* HfNb4N5 in I4/mmm, at 3 GPa: r²SCAN average DOS within approximately ±0.2 eV of the Fermi level 0.348 states/eV per atom
* ZrPtGe₂ in No. 31, under biaxial strain of +1.2% in the (010) plane: PET-MAD-S 1.6 (machine-learned potential) mean atomic volume 18.1 A^3/atom
* W₂CoSi in No. 216: HSE03 net magnetization 0.25 Bohr magnetons per atom
* ordered Cs₀.₅Rb₀.₅Cl₀.₅I₀.₅ in No. 99: MACE-MPA-0 (machine-learned potential) ΔEf -1.82 eV/atom
* ordered W₀.₇₅Mo₀.₂₅Se₁.₅Te₀.₅ in No. 187: rev-vdW-DF2 a-axis lattice constant 3.360 Å, lattice parameter c 26.65 Å, ρ 8.774 g/cm3, mean distance to the closest neighbouring atom 2.580 Å
* MoGe in No. 198, at the lattice parameters of RuGe: GGA-PBEsol mean distance to the closest neighbouring atom 2.441 Å, mean Mo-site bond distance (CN = 4) 2.529 Å
* ordered Ga₀.₂₅Al₀.₇₅As₀.₇₅Sb₀.₂₅ in No. 160: r²SCAN ΔEf -0.46 eV/atom
* In2Ga3Sb5 in R3m: SevenNet-l3i5 (machine-learned potential) frequency of the lowest Γ-point optical mode (negative values denote imaginary frequencies) 23.49 cm-1
* Ga₂AlAs₃ in No. 44, +1.6% uniaxial strain parallel to [010]: LDA (VWN) hole conductivity effective mass (directional harmonic mean) 0.071 m₀
* PbZnSTe in No. 123, external pressure of 1 GPa: PET-MAD-S 1.6 (machine-learned potential) mean atomic volume 25.4 A^3/atom
* Pb3GeSn2 in P3m1: GGA-PBEsol average DOS within approximately ±0.2 eV of the Fermi level 0.209 states/eV per atom
* Hf₇CN₆ in No. 166: SCAN average DOS within approximately ±0.4 eV of the Fermi level 0.276 states/eV per atom